DFT results

## monoclinic MoWCrO9 (P2/m)
PBEsol results
remark: doubtful: the cell and its end members may not have kept one structure
mixing energy relative to W2MoO9 and Cr2MoO9 in the Cmmm structure: 19.17 meV atom⁻¹